Calculated properties

When an O atom (neighbours Ga at 1.89 Å (which has 4 O), Ga at 1.90 Å (5 O), In at 2.08 Å (6 O)) in glassy InGaZnO₄ (defect-free, quenched sample 2, 1 eV broadening, energy scale calibrated to ZnO's measured peak) is calculated with r2SCAN with a full core hole (remark: not checked against measurements; a learned potential made the glass), the O K-edge absorption cross section at the 1st of 3 peaks is 1.28 Mb, the X-ray absorption cross-section σ at the 2nd of 3 O K-edge peaks is 0.59 Mb and the photoabsorption cross-section σ at the 3rd of 3 O K-edge peaks is 0.88 Mb.